Simulation summary

With r2SCAN, we obtain for orthorhombic Mn4Se3Te in Pmm2 (remark: doubtful: it includes the strain energy of another functional's geometry) a ΔE_f of -0.83 eV atom⁻¹.

With r2SCAN, we obtain for rhombohedral NaPt2S3 in R-3m a ΔE_f of -0.74 eV atom⁻¹.